First-principles data

* Br at the Mo(001)/TiN(001) coincidence interface, most stable site, one solute atom per 0.79 nm², matched at 8:9 surface cells, rotated by 45°, TiN strained by -0.7% and -0.7%: r2SCAN (remark: an idealized interface, with no sites tried inside the TiN) shortest Br–Ti interatomic distance involving the solute 2.60 angstrom, shortest Br–Mo interatomic distance involving the solute 2.82 angstrom, shortest Br–N interatomic distance involving the solute 3.13 angstrom, atoms-in-molecules (AIM) charge of the Br solute atom -0.71 e, Voronoi polyhedral volume of the Br solute atom 17.6 Å3